formula  system  theory  remark  HOMO energy relative to the polar Pca2_1 phase, anion-aligned [eV]  conduction-band-minimum shift from the polar Pca21 phase's value, anion-aligned [eV]
tetragonal (P42/nmc) Hf0.25Zr0.75O2 with Mg on 3.12% of the cation sites and compensating vacancies on 1.56% of the O sites  stress-free, one quasi-random Zr24Hf7MgO63 cell  HSE06 on r²SCAN+rVV10 geometries  not checked against measurements  -0.12  0.42
HfO$_{2}$:Eu (6.25 cat%) in the monoclinic P21/c phase with compensating V_O on 1.56% of sites  fully relaxed, single Hf$_{30}$Eu$_{2}$O$_{63}$ SQS  HSE06 on r²SCAN+rVV10 geometries  not checked against measurements; 4f levels left out  0.05  0.60
antipolar orthorhombic (Pbca) ZrO2 with Ge on 3.12% of the cation sites and Ti on 3.12% of the cation sites  stress-free, one quasi-random Zr30GeTiO64 cell  HSE06 on r²SCAN+rVV10 geometries  not checked against measurements  0.01  -0.02
ZrO$_{2}$:Tm (12.5 cat%) in the monoclinic P21/c phase with compensating V_O on 3.12% of sites  fully relaxed, single Zr$_{28}$Tm$_{4}$O$_{62}$ SQS  HSE06 on r²SCAN+rVV10 geometries  not checked against measurements; 4f levels left out  -0.09  -0.01
antipolar orthorhombic (Pbca) ZrO2 with Y on 3.12% of the cation sites, Gd on 3.12% of the cation sites and compensating vacancies on 1.56% of the O sites  stress-free, one quasi-random Zr30YGdO63 cell  HSE06 on r²SCAN+rVV10 geometries  not checked against measurements; 4f levels left out  -0.10  0.02